HgZn3S3Se (space group R3m); DFT-r2SCAN; electron band mass 0.14 m0
Sr4ZnCdGe4O2S12 (space group P-4); DFT-PBEsol; electron band mass 0.26 m0
BrClFr₅I₃ (space group Cm); DFT-PBEsol; electron band mass 0.31 m0
BrH₃O (space group R3m), freestanding sheet, 2 layers thick; DFT (LDA); electron band mass 0.46 m0
ordered TiSe₀.₅S₂.₅ (space group Pm); r2SCAN+D3(BJ); electron band mass 0.82 m0
Li₂NbO₃ (space group C2/m); HSE12+SOC; electron band mass 1.75 m0
AuBr₄Cl₂Cs₂Cu (space group I4/mmm); DFT-PBEsol; electron band mass 0.28 m0
AsCaClZn (space group R3̄m), freestanding sheet, 1L; r2SCAN+D4; electron band mass 0.11 m0